Computed values

Within DFT-PBE, Si2TeS3 (C2) is found to have a CBM effective mass of 0.54 m₀.

Within DFT-PBEsol, Na2MgGeO4 (C2/m) is found to have a CBM effective mass of 0.34 m₀.

Within PBE+D3(BJ), MgCdCl4 (C2/m) is found to have a CBM effective mass of 0.45 m₀.

hexagonal Y2O3 (P-3m1) was studied in DFT-PBEsol, where its CBM effective mass equals 0.77 m₀.

Within DFT (LDA), LaYBr3Cl3 (P-6) (1 + 1 superlattice) is found to have a CBM effective mass of 1.79 m₀.

Ca2SrMgSi2 (Pmc21) (1 + 1 superlattice) was studied in optB88-vdW (remark: doubtful: the gap is so narrow that the bands may be inverted), where its CBM effective mass equals 0.67 m₀.

Within DFT-PBE, MgZnSi2O6 (P2/m) (2 + 2 superlattice) is found to have a CBM effective mass of 0.38 m₀.

In3GaTeSeS2 (P3m1) (1 + 1 superlattice) was studied in r2SCAN+D3(BJ), where its CBM effective mass equals 0.16 m₀.

Within DFT-PBEsol, CaCl2-type CaBr2 (Pnnm) is found to have a CBM effective mass of 0.78 m₀.

Within DFT-PBEsol, In2AlGaO6 (R3) is found to have a CBM effective mass of 0.21 m₀.

Within DFT-PBEsol, HfSnGeSiO8 (P2) (2 + 2 superlattice) is found to have a CBM effective mass of 0.39 m₀.

cubic LaScO3 was studied in DFT-PBE, where its CBM effective mass equals 0.88 m₀.

ZrSnS3Te (P1) (1 + 1 superlattice) was studied in DFT-PBEsol, where its CBM effective mass equals 0.97 m₀.

LaGaO3 (Pm-3m) was studied in DFT-PBEsol, where its CBM effective mass equals 0.56 m₀.

chalcopyrite ZnGeP2 (I-42d) was studied in DFT-r2SCAN, where its CBM effective mass equals 0.36 m₀.

K2SnGeSb2 (P3m1) (1 + 1 superlattice) was studied in DFT (LDA) (remark: doubtful: the gap is so narrow that the bands may be inverted), where its CBM effective mass equals 0.49 m₀.

Within r2SCAN+rVV10, InAl2N3 (Imm2) is found to have a CBM effective mass of 0.24 m₀.

HfZrGeSiO8 (I-4) (1 + 1 superlattice) was studied in DFT-r2SCAN (remark: doubtful), where its CBM effective mass equals 2.86 m₀.

ZnCdC2O6 (R32) (2 + 2 superlattice) was studied in DFT-PBEsol, where its CBM effective mass equals 0.71 m₀.

Within PBE+D3(BJ), Mo2S3Se (P3m1) is found to have a CBM effective mass of 0.57 m₀.

YGaSc4N6 (P2/c) (2 + 2 superlattice) was studied in DFT-PBE, where its CBM effective mass equals 0.31 m₀.

Pb3CdS4 (R-3m) was studied in DFT-PBE, where its CBM effective mass equals 0.17 m₀.

AlGaN2 (P-3m1) (4 + 4 superlattice) was studied in DFT-PBE, where its CBM effective mass equals 0.28 m₀.

CdMgZn2Se2S2 (P3m1) (2 + 2 superlattice) was studied in revPBE, where its CBM effective mass equals 0.14 m₀.

Within LAK, Ge2STe (Cm) is found to have a CBM effective mass of 0.12 m₀.

Within DFT-PBEsol, ScGaInN3 (Pm) (1 + 1 superlattice) is found to have a CBM effective mass of 0.21 m₀.

In3GaTe2S2 (P3m1) was studied in rev-vdW-DF2 (remark: doubtful: the gap is so narrow that the bands may be inverted), where its CBM effective mass equals 0.25 m₀.

Ba2TeSe (P4/mmm) (3 + 3 superlattice) was studied in DFT-PBE (remark: doubtful), where its CBM effective mass equals 0.32 m₀.

HfCl4 (P2/c) was studied in GLLB-SC, where its CBM effective mass equals 2.47 m₀.

Within DFT-PBEsol, Rb2NaAuO (P4/mmm) is found to have a CBM effective mass of 0.33 m₀.

Within PBE+D3(BJ), ZrSnS4 (P3m1) is found to have a CBM effective mass of 0.56 m₀.

W2SSe3 (P3m1) was studied in DFT (LDA), where its CBM effective mass equals 0.45 m₀.